First-principles data

Ca3Cu2 [P4/mbm, tetragonal], platinum-for-copper substitution, substitution level 1/12 | r2SCAN+SOC (remark: doubtful: it includes the strain energy of another functional's geometry) | substitutional energy -2.13 eV
TaRh7 [Fm-3m, cubic], iridium-for-rhodium substitution (next to 12 Rh), substitution level 1/28 | GGA-PBEsol | substitutional energy -0.14 eV